According to SevenNet-0 (machine-learned potential), the vacancy-ordered double perovskite Cs$_{2}$TeBr$_{6}$(1 1 1) surface (slab thickness = 6.3 Å) has a specific surface energy of 0.02 J/m2.